First-principles data

HSEsol predicts that the (010) surface of monoclinic Cu2SiS3 (16.6 Å film) has an EA of 4.51 eV.
r²SCAN predicts that Mg2Hf2CuAgZn2 (P-4m2, No. 115) has a cell volume per atom of 17.0 Å3/atom.
GGA-PBEsol gives the (10-10) surface of ordered Mg0.5Zn0.5HfPt2 (R-3m, No. 166) (3.9 Å film) an E_surf of 1.76 J/m2.
r²SCAN gives ordered Ga0.6Al0.4P (C2, No. 5) a cell volume per atom of 20.4 Å3/atom.